Calculated properties

Q: What does r2SCAN+rVV10 give for a free-standing (111) film of 5 cation layers cut from cubic (Fm-3m) HfO2 (with 2 H2O taken up on each face per 44 Å² cell) (remark: not checked against measurements; the film left that phase as it relaxed, and what it became depends on the search; sensitive to the arrangement of H)?
A: The mean bond length of O bound to 3 cations (at the face with the higher vacuum level) is 2.09 Å, the mean Bader charge of O bound to 3 cations (at the face with the higher vacuum level) is -1.31 e, the mean bond length of O bound to 4 cations (at the face with the higher vacuum level) is 2.18 Å, the mean Bader charge of O bound to 4 cations (at the face with the higher vacuum level) is -1.35 e, the mean bond length of OH bound to 1 cation (at the face with the higher vacuum level) is 2.03 Å and the mean Bader charge of OH bound to 1 cation (at the face with the higher vacuum level) is -0.65 e.

Q: What does r2SCAN+rVV10 give for the 6-cation-layer brookite TiO2(001) slab in vacuum (Miller indices based on a 9.2 × 5.4 × 5.1 Å unit cell, replacement of 3 O with 2 N, 1 such per 50 Å² cell on each surface) (remark: not checked against measurements)?
A: The mean bond length of O bound to 3 cations (at the surface) is 1.96 Å and the mean Bader charge of O bound to 3 cations (at the surface) is -1.22 e.

Q: What does r2SCAN+rVV10 give for a free-standing (0001) film of 10 cation layers cut from wurtzite (P63mc) ZnO (2×2 cell, with 2 × (F⁻ added on the positive face and H⁺ added on the negative face) per 36 Å² cell) (remark: not checked against measurements)?
A: The mean bond length of O bound to 3 cations (at the polarization's negative face) is 1.89 Å, the mean Bader charge of O bound to 3 cations (at the polarization's negative face) is -1.25 e, the mean bond length of OH bound to 3 cations (at the polarization's negative face) is 2.05 Å and the mean Bader charge of OH bound to 3 cations (at the polarization's negative face) is -0.65 e.

Task: estimate the r2SCAN+rVV10 result for a free-standing (100) film of 8 cation layers cut from tetragonal (P42/nmc) Hf0.5Zr0.5O2 (indexed on a 3.6 × 3.6 × 5.2 Å cell, Hf and Zr in alternate planes, with 3 × (O added as a peroxide) on each face per 37 Å² cell) (remark: not checked against measurements; it may have no barrier to the lower form; only metastable).
Answer: mean bond length of O bound to 3 cations (at the face with the lower vacuum level) 2.07 Å, mean Bader charge of O bound to 3 cations (at the face with the lower vacuum level) -1.28 e, mean bond length of peroxide O bound to 1 cation (at the face with the lower vacuum level) 2.02 Å, mean Bader charge of peroxide O bound to 1 cation (at the face with the lower vacuum level) -0.55 e, mean bond length of peroxide O bound to 2 cations (at the face with the lower vacuum level) 2.20 Å and mean Bader charge of peroxide O bound to 2 cations (at the face with the lower vacuum level) -0.66 e

Task: estimate the r2SCAN+rVV10 result for an isolated slab with 8 metal-atom layers built from bulk Fm-3m ZrO2 in the (110) orientation (3 H2O(ads) per side per cell, cell area 36 Å²) (remark: not checked against measurements; the film left that phase as it relaxed, and what it became depends on the search; some molecules are loosely bound and turn easily; sensitive to the arrangement of H).
Answer: mean bond length of O bound to 3 cations (at the face with the lower vacuum level) 2.09 Å, mean Bader charge of O bound to 3 cations (at the face with the lower vacuum level) -1.31 e, mean bond length of OH bound to 1 cation (at the face with the lower vacuum level) 2.11 Å, mean Bader charge of OH bound to 1 cation (at the face with the lower vacuum level) -0.69 e, mean bond length of OH bound to 2 cations (at the face with the lower vacuum level) 2.19 Å and mean Bader charge of OH bound to 2 cations (at the face with the lower vacuum level) -0.70 e

Task: estimate the r2SCAN+rVV10 result for a freestanding (100)-oriented film of GeO2 in the α-PbO2 structure (Pbcn, 6 cation layers thick) (Miller indices referred to a 4.3 × 5.3 × 4.8 Å cell, 3 H2O adsorbed per 25 Å² surface cell on each side) (remark: not checked against measurements; some molecules are loosely bound and turn easily; sensitive to the arrangement of H).
Answer: mean bond length of O bound to 3 cations (at the face with the lower vacuum level) 1.90 Å, mean Bader charge of O bound to 3 cations (at the face with the lower vacuum level) -1.30 e, mean bond length of OH bound to 1 cation (at the face with the lower vacuum level) 1.81 Å, mean Bader charge of OH bound to 1 cation (at the face with the lower vacuum level) -0.65 e, mean bond length of OH bound to 2 cations (at the face with the lower vacuum level) 1.90 Å and mean Bader charge of OH bound to 2 cations (at the face with the lower vacuum level) -0.63 e